Ba2PdGe [Amm2]
functional: r2SCAN meta-GGA
mean density of states in a window of roughly ±0.2 eV centred on EF: 0.459 states/eV per atom
Fermi velocity averaged over the Fermi surface: 3.361 10⁵ m/s
intraband plasma frequency ωp (isotropic average): 2.031 eV
directionally averaged resistivity–mean free path product: 49.71 10⁻¹⁶ Ω m²

MgLuAu2Zn2 [P-3m1]
functional: r2SCAN meta-GGA
mean density of states in a window of roughly ±0.2 eV centred on EF: 0.368 states/eV per atom
intraband plasma frequency ωp (isotropic average): 6.485 eV
intraband plasma frequency ωp (E ∥ ab): 6.602 eV
c-axis Drude plasma frequency: 6.246 eV
directionally averaged resistivity–mean free path product: 10.80 10⁻¹⁶ Ω m²
resistivity–mean free path product in the basal plane: 10.20 10⁻¹⁶ Ω m²

VMoN [P4/nmm], in the unit cell of NbMoN
functional: MS-B86bl
mean density of states in a window of roughly ±0.2 eV centred on EF: 0.624 states/eV per atom

Hf2Mn3Ir [R-3m]
functional: WC
remark: not the ground state
mean density of states in a window of roughly ±0.2 eV centred on EF: 0.930 states/eV per atom
electron spin polarization in an energy window around EF: 26.99 %
maximum site-projected spin moment: 2.011 Bohr magnetons

TiWS2Se2 [P-3m1], at 6 GPa
functional: r2SCAN+D3(BJ)+SOC
mean density of states in a window of roughly ±0.2 eV centred on EF: 0.311 states/eV per atom

Hf4SiC2As [P-6m2]
functional: r2SCAN meta-GGA
mean density of states in a window of roughly ±0.2 eV centred on EF: 0.332 states/eV per atom

2H-Au, hexagonal close-packed starting structure
functional: GGA-PBEsol
mean density of states in a window of roughly ±0.2 eV centred on EF: 0.298 states/eV per atom
Fermi velocity averaged over the Fermi surface: 12.89 10⁵ m/s
intraband plasma frequency ωp (isotropic average): 8.821 eV
intraband plasma frequency ωp (E ∥ ab): 8.830 eV
c-axis Drude plasma frequency: 8.801 eV
directionally averaged resistivity–mean free path product: 8.297 10⁻¹⁶ Ω m²
experimental value: Au (Fm-3m): plasma energy 9 eV, plasma energy 8.7 eV, plasma energy 9 eV (Drude, interband term separate)

NiGaSn [F-43m]
functional: GGA-PBEsol
mean density of states in a window of roughly ±0.2 eV centred on EF: 0.349 states/eV per atom
Fermi velocity averaged over the Fermi surface: 9.411 10⁵ m/s
VRH shear modulus G: 43.05 GPa
isotropic Young's modulus in the Voigt–Reuss–Hill (VRH) scheme: 113.6 GPa
second-order elastic constant C11: 162.1 GPa
second-order elastic constant C12: 75.81 GPa

Ba2CuZnGa2 [P-6m2]
functional: optB88-vdW
mean density of states in a window of roughly ±0.2 eV centred on EF: 1.101 states/eV per atom

ScMg2 [Cmcm]
functional: r2SCAN+D3(BJ)
mean density of states in a window of roughly ±0.2 eV centred on EF: 0.663 states/eV per atom

WCuAl2 [P4/mmm]
functional: DFT-LDA
mean density of states in a window of roughly ±0.2 eV centred on EF: 0.661 states/eV per atom
Fermi velocity averaged over the Fermi surface: 3.497 10⁵ m/s

CaNiAg [Imma]
functional: HSE06 hybrid DFT
mean density of states in a window of roughly ±0.2 eV centred on EF: 0.336 states/eV per atom

SnVAsO6 [P312]
functional: GGA-PBEsol
remark: not the ground state
mean density of states in a window of roughly ±0.2 eV centred on EF: 0.428 states/eV per atom
electron spin polarization in an energy window around EF: 79.32 %
VRH shear modulus G: 92.84 GPa
isotropic Young's modulus in the Voigt–Reuss–Hill (VRH) scheme: 232.4 GPa
second-order elastic constant C11: 329.5 GPa
second-order elastic constant C12: 135.4 GPa

YPt3P [I4mm]
functional: rev-vdW-DF2
mean density of states in a window of roughly ±0.2 eV centred on EF: 0.385 states/eV per atom

SrAg2Y [Fm-3m], in the unit cell of SrMg2Y
functional: r2SCAN meta-GGA
mean density of states in a window of roughly ±0.2 eV centred on EF: 0.884 states/eV per atom
Fermi velocity averaged over the Fermi surface: 5.041 10⁵ m/s
intraband plasma frequency ωp (isotropic average): 4.897 eV
directionally averaged resistivity–mean free path product: 12.43 10⁻¹⁶ Ω m²

YMn2Ga2C [P4/mmm], under uniaxial strain of -2% in the [100] direction
functional: HISS
mean density of states in a window of roughly ±0.2 eV centred on EF: 0.291 states/eV per atom
electron spin polarization in an energy window around EF: -7.88 %
maximum site-projected spin moment: 3.514 Bohr magnetons
energy relative to the unstrained structure: 4.010 meV per atom
uniaxial stress (tension positive): -4.035 GPa

Hf2SnAs3 [P-4m2]
functional: r2SCAN meta-GGA
mean density of states in a window of roughly ±0.2 eV centred on EF: 0.290 states/eV per atom
intraband plasma frequency ωp (isotropic average): 4.173 eV
intraband plasma frequency ωp (E ∥ ab): 4.831 eV
c-axis Drude plasma frequency: 2.356 eV
directionally averaged resistivity–mean free path product: 21.00 10⁻¹⁶ Ω m²
resistivity–mean free path product in the basal plane: 16.91 10⁻¹⁶ Ω m²

Ti2Au [I4/mmm]
functional: GGA-PBEsol
mean density of states in a window of roughly ±0.2 eV centred on EF: 0.505 states/eV per atom
Fermi velocity averaged over the Fermi surface: 3.672 10⁵ m/s
VRH shear modulus G: 55.86 GPa
isotropic Young's modulus in the Voigt–Reuss–Hill (VRH) scheme: 149.1 GPa
second-order elastic constant C11: 222.0 GPa
second-order elastic constant C12: 85.66 GPa

Zr2AuC [R-3m]
functional: HSE06 hybrid DFT
mean density of states in a window of roughly ±0.2 eV centred on EF: 0.592 states/eV per atom
Fermi velocity averaged over the Fermi surface: 3.805 10⁵ m/s

Ti3CN2 [Immm]
functional: GGA-PBEsol
mean density of states in a window of roughly ±0.2 eV centred on EF: 0.352 states/eV per atom
VRH shear modulus G: 207.5 GPa
isotropic Young's modulus in the Voigt–Reuss–Hill (VRH) scheme: 502.7 GPa
intraband plasma frequency ωp (isotropic average): 6.349 eV
directionally averaged resistivity–mean free path product: 7.982 10⁻¹⁶ Ω m²
Hill-averaged Poisson ratio: 0.211

W2SiGe [Cmmm]
functional: DFT-LDA
mean density of states in a window of roughly ±0.2 eV centred on EF: 0.686 states/eV per atom
Fermi velocity averaged over the Fermi surface: 6.435 10⁵ m/s

Mo3Cu [Pm-3n]
functional: GGA-PBEsol
remark: doubtful: the average over energy may be far from the value at the Fermi level itself, and can even change the other way
mean density of states in a window of roughly ±0.2 eV centred on EF: 0.770 states/eV per atom

Sn2Sc2Se5 [P-3m1]
functional: DFT-LDA
mean density of states in a window of roughly ±0.2 eV centred on EF: 0.092 states/eV per atom

MnRh2Al [Fm-3m]
functional: LAK
mean density of states in a window of roughly ±0.2 eV centred on EF: 0.495 states/eV per atom
Fermi velocity averaged over the Fermi surface: 4.161 10⁵ m/s
electron spin polarization in an energy window around EF: 46.13 %
maximum site-projected spin moment: 3.915 Bohr magnetons